Calculated properties

α-ruthenium tetraphosphide in P2_1/c / G0W0@r2SCAN / complexity factor of the holes by G0W0 5.5 / hole mass by G0W0, in the lightest direction 0.51 mₑ / hole mass by G0W0, in the heaviest direction 1.08 mₑ / assured complexity factor of the holes by G0W0 2.1 / assured density-of-states mass of the holes by G0W0 1.24 mₑ